Computed values

Compound	Space group	Functional	Unscreened Drude ħω_p [eV]	Lowest bare plasma energy over all polarisations [eV]	First (lowest) plasmon energy [eV]	Transparency window width above the plasmon energy [eV]	LSPR quality factor −ε′/ε″ (λ = 633 nm)	Solar absorptance α_s (opaque) [%]
AcPtH2	#166	DFT (r2SCAN)	4.35	4.26	2.26	0.00	0.73	53